GaN (P63/mmc), started as NiAs type by DFT (LDA) → energy relative to the wurtzite structure 594.4 meV/atom
B3AlP2As2 (R3m) by DFT-PBE → volume 14.8 Å³ per atom
WMo3S8 (Imm2), +1% biaxial strain in the (010) plane by PBE+D3(BJ) (remark: doubtful) → electron effective mass 0.62 electron masses
ordered Hg$_{0.5}$Zn$_{0.5}$Se (P3m1, No. 156), at p = 1 GPa by SevenNet-l3i5 (machine-learned potential) → lowest optical phonon at the zone centre (negative if imaginary) 32.39 cm⁻¹
tungsten diselenide, freestanding sheet by DFT-PBE → mean distance to the nearest neighbour 2.548 Å, height between the outermost atoms 3.359 Å, lattice constant a 3.318 Å, mean distance from the W site to its 6 nearest neighbours 2.548 Å
Ga$_{2}$AlAs$_{3}$ (Imm2, No. 44), -0.8% [010] uniaxial strain by HSE06@PBE → computed smallest direct gap 1.366 eV
ordered Sr$_{0.5}$Ca$_{0.5}$TiO$_{3}$ (Cmcm, No. 63), (001) in-plane biaxial strain of +1% by DFT-PBE → computed band gap 2.02 eV
BiSbS$_{2}$ (P3m1, No. 156) by r²SCAN+D3(BJ) (remark: doubtful: it includes the strain energy of another functional's geometry) → formation energy -0.34 eV per atom
W2ReO9 (Cmmm) by DFT-PBE → density of states within about 0.4 eV of the Fermi level 0.142 states/eV per atom
Cu$_{2}$SrO$_{2}$ (I4$_{1}$/amd, No. 141) by MACE-MPA-0 (machine-learned potential) → volume 15.1 Å³ per atom
tin disulfide (Pa-3, No. 205) by r²SCANh → computed band gap 0.20 eV; vs measured: SnS2 (P-3m1): band gap = 2.1 eV (n-type)
ordered Sn$_{0.125}$Ge$_{0.125}$Si$_{0.75}$ (R3m, No. 160) by DFT-PBEsol → lowest optical phonon at the zone centre (negative if imaginary) 80.55 cm⁻¹
zinc-blende gallium arsenide, (110) in-plane biaxial strain of -1.2% by DFT-r2SCAN → energy relative to the unstrained cell 3.490 meV/atom, mean in-plane stress, positive in tension -2.012 GPa
Ba$_{3}$TiO$_{5}$ (I4/mcm, No. 140), at p = 16 GPa by DFT-PBE → lattice constant a 6.965 Å, lattice constant c 11.55 Å, density 6.397 g/cm³, mean distance to the nearest neighbour 2.173 Å, shortest distance from Ba to its first shell of neighbours 2.560 Å, longest distance from Ba to its first shell of neighbours 2.889 Å
Li$_{3}$Cu$_{2}$Zn$_{3}$ (P4mm, No. 99) by DFT-PBE → density 5.156 g/cm³, mean distance to the nearest neighbour 2.592 Å, lattice constant a 4.290 Å, lattice constant c 6.021 Å, mean distance from the Cu site to its 13 nearest neighbours 2.768 Å
Pb2HfNbO6 (P4/mmm), P4/mmm ordered phase, 33% dissimilar pairs by optB88-vdW (remark: doubtful: it includes the strain energy of another functional's geometry) → energy relative to the Fm-3m order -12.73 meV/atom